1. strontium yttrium oxide SrY2O (R-3m, no. 166): r²SCANh total magnetic moment per atom 0.0 μB per atom
2. Y5Pt2Bi (I4/mcm): r²SCAN total magnetic moment per atom 0.0 μB per atom